DFT results

compound; symmetry; system; method; remark; formation enthalpy [eV atom⁻¹]
Sb2TeSe2; C2/m; -; PBEsol+D3; -; -0.22
trigonal HgB2C8N8; No. 164; nanosheet, layer count 1; MACE-MPA-0+D3(BJ) (machine-learned potential); -; 0.41
V5Mn6Ge; Cmmm; -; r2SCAN+rVV10; doubtful: it includes the strain energy of another functional's geometry; -0.29
MnPt4Zn3; Pmmm; -; r2SCAN+rVV10; -; -0.65
tetragonal La4Ag2O; No. 139; -; r2SCAN; -; -0.99
tetragonal ZnSnSb2; No. 122; -; LDA; -; -0.03
Sr4PbS5; I4/m; -; PBEsol; -; -1.87
orthorhombic Ti3Pt2PdZn2Al; No. 38; -; r2SCAN; -; -0.76
CsUTiTe5; Pmma; -; PBEsol; -; -0.76
triclinic ordered Ag2HgGeTe0.5S1.5Se2; No. 1; -; PET-OMat-S+D3(BJ) (machine-learned potential); -; -0.17
rhombohedral Co2PtNi3; No. 166; -; r2SCAN; -; -0.05
Nb3C2; R-3c; -; r2SCAN; -; -0.66